With OFR2, we obtain for a Mo substitutional on W in TaWV<sub>2</sub>C<sub>4</sub> (space group P2/m) (1-in-4 replacement) a density of states within about 0.4 eV of the Fermi level of 0.492 states/eV per atom.
With DFT-LDA, we obtain for the Ti<sub>3</sub>Ru (010) surface (space group Immm) (film thickness 4.4 Å) a work function of 4.43 eV.
Calculations on the β-strontium carbodiimide (11-20) surface (film thickness 5.9 Å) with HSE06 hybrid DFT yield a calculated band gap of 3.00 eV.
With HSE06+D3(BJ), we obtain for neutral interstitial O in Hf<sub>3</sub>SnSe<sub>8</sub> (space group P2/m) (24-atom supercell) a calculated widest gap near the Fermi level of 0.933 eV and a calculated gap between filled and empty levels of 0.933 eV.
With SevenNet-l3i5 (machine-learned potential), we obtain for Y substituting for Ba (site 1 of 2) in Ba2ZnO3 (space group C2/c) (1 in 8) a substitution energy of -1.07 eV.
With r2SCAN meta-GGA, we obtain for neutral vanadium on the W site in W<sub>2</sub>VSnS<sub>8</sub> (space group Imm2) (supercell size: 24 atoms, reference: pure elements) (remark: doubtful: it includes the strain energy of another functional's geometry) a formation energy of -0.25 eV.
With DFT (PBEsol), we obtain for an Al substitutional on Hg in Cs<sub>2</sub>CrHg<sub>2</sub>Br<sub>4</sub> (space group I4/mmm) (1-in-8 replacement) a calculated gap between filled and empty levels of 0.000 eV.
With MACE-MPA-0 (machine-learned potential), we obtain for the (10-10) surface of InSbSe2 (space group R-3m) (4.8 Å film) a surface energy of 0.16 J/m².
With DFT (PBEsol), we obtain for a N substitutional on O (site 1 of 4) in Zn<sub>2</sub>Si<sub>3</sub>O<sub>8</sub> (space group C2/m) (1-in-24 replacement) a substitution energy of 4.47 eV.
Experiment gives TiO2 (TiO2(B)) a band gap of 3.0 eV (n-type). Calculations on ramsdellite TiO2 (space group Pnma) with HSE06 hybrid DFT yield a calculated widest gap near the Fermi level of 4.132 eV and a calculated gap between filled and empty levels of 4.132 eV.
With DFT (PBEsol), we obtain for a W substitutional on Nb in Nb<sub>2</sub>Cr<sub>3</sub>Fe (space group R-3m) (1-in-8 replacement) a density of states within about 0.4 eV of the Fermi level of 1.301 states/eV per atom, a spin polarisation near the Fermi level of 4.54 %, a net spin moment of the cell of 6.053 μB and a largest spin moment on one atom of 0.980 μB.
With HSE06 hybrid DFT, we obtain for the Ca<sub>3</sub>W<sub>2</sub>N<sub>6</sub> (101) surface (space group I4/mmm) (film thickness 11.4 Å) an electron affinity of 3.13 eV.
Calculations on barium hafnium sulfide (space group Cmcm) with rSCAN yield a calculated widest gap near the Fermi level of 0.769 eV and a calculated gap between filled and empty levels of 0.769 eV.
Calculations on Cs<sub>2</sub>Rb<sub>2</sub>TeSe (space group Imma) with r2SCAN meta-GGA yield a mean distance from Se to its 8 nearest neighbours of 3.614 Å.
With DFT (PBEsol), we obtain for the (110) surface of Sc4CoCu3 (space group P4/mmm) (6.7 Å film) a magnetic moment of 0.00 μB per atom.
With DFT-LDA, we obtain for a Pb substitutional on In in ordered In<sub>0.5</sub>Al<sub>0.5</sub>P (space group P-4m2) (Pb doping level: 12.5%) (remark: doubtful: the moment doesn't fit the electron count, so bands are partly filled on this k-mesh) a net spin moment of the cell of 0.537 μB and a largest spin moment on one atom of 0.080 μB.
Calculations on a Sb substitutional on Se in ordered Mg<sub>0.75</sub>Hg<sub>0.25</sub>Se (space group P-43m) (1-in-16 replacement) with r2SCAN+rVV10 (remark: doubtful: it includes the strain energy of another functional's geometry) yield a substitution energy of 3.21 eV.
Calculations on VMo<sub>6</sub> (space group R-3m) with HSE06 hybrid DFT yield a density of states within about 0.4 eV of the Fermi level of 0.412 states/eV per atom.
With HSEsol, we obtain for BeHg<sub>2</sub>Te<sub>3</sub> (space group P3m1) a calculated widest gap near the Fermi level of 0.548 eV and a calculated gap between filled and empty levels of 0.548 eV.
Calculations on In<sub>5</sub>AlAs<sub>2</sub>P<sub>2</sub>Sb<sub>2</sub> (space group Pm) with r2SCAN meta-GGA yield an energy of mixing from In5AlP4Sb2 and In5AlAs4Sb2 in the Pm structure of 2.292 meV/atom.
With SevenNet-l3i5 (machine-learned potential), we obtain for a neutral Cs vacancy defect in CsKZnSn (space group Ama2) (supercell size: 32 atoms, reference: pure elements) a formation energy of 0.31 eV.
With r2SCAN meta-GGA, we obtain for a Bi substitutional on Te (site 3 of 7) in HgZn<sub>7</sub>SeTe<sub>7</sub> (space group Pm) (1-in-14 replacement) a substitution energy of 1.64 eV.
With MS-PBEl, we obtain for the (100) surface of Hf2RuGe2 (space group P4/mbm) (12.8 Å film) (remark: doubtful: it includes the strain energy of another functional's geometry) a surface energy of 2.04 J/m².
With HSE06 hybrid DFT, we obtain for TiTaWRu (space group P4mm) a density of states within about 0.4 eV of the Fermi level of 0.443 states/eV per atom.